Compound; Case; Theory; Remark; Total energy of the capacitor minus that of its polar-film counterpart [meV per formula unit]; Areal interface-plus-field energy relative to the polar capacitor [J/m2]
a shorted capacitor of monoclinic (P21/c) HfO2 (001) between O-ended IrO2(100) electrodes; 8 cation planes thick, clamped to the polar phase's lattice, twofold axis a along the polar phase's long axis, rutile IrO2 strained to fit the film, abrupt single-domain model; LDA on r²SCAN+rVV10 geometries; "not checked against measurements; the electrode is strained by up to 5.1%; an electrode reconstructed; the reference film became distorted at an interface"; 3; 0.47